DFT results

Ba1 S5 Sr4 (space group I4/mmm) was studied in WC, where its formation energy per atom equals -2.40 eV atom⁻¹.